r2SCAN meta-GGA predicts that CdZnS$_{2}$ (P$\bar{4}$m2) has a shear modulus of 24 GPa and an elastic modulus (E) of 65 GPa.
r2SCAN meta-GGA predicts that Ta$_{3}$Nb$_{3}$Ga$_{2}$ (R32) has a shear modulus of 38 GPa and an elastic modulus (E) of 107 GPa.